L12 Ru<sub>3</sub>Nb, Sc at the Nb position (Sc<sub>Nb</sub>), site fraction 1/8 by PET-OMat-S (machine-learned potential) => ΔE<sub>sub</sub> 0.36 eV